[r2SCAN+rVV10] gold cluster (n = 4) on a bare InP(110) substrate, minimum-energy piled-up or vertical arrangement: minimum Au–Au distance within the cluster = 2.58 Å, shortest distance to a surface P atom = 2.26 Å, Q_Bader of the cluster = -0.67 e, m_s of the cluster (Hirshfeld, net) = 0.0 Bohr magnetons, E_adh (vs. isolated cluster at its as-adsorbed geometry, positive if bound) = 5.46 eV